With r²SCAN with a full core hole, we obtain for an O atom (neighbours Ga at 1.85 Å (which has 4 O), In at 2.08 Å (5 O), In at 2.09 Å (5 O)) in low-density a-InGaZnO4 model with ρ = 5.53 g·cm⁻³ (defect-free quenched configuration #3, spectral broadening 1 eV, measured ZnO peak used as the energy calibration standard) (remark: not checked against measurements; a learned potential made the glass) an O K-edge XAS peak cross-section (1st of 3 peaks) of 0.89 Mb, an O K-edge absorption cross section at the 2nd of 3 peaks of 0.70 Mb and an O K-edge XANES intensity at the top of peak 3 of 3 (as a cross section) of 0.53 Mb.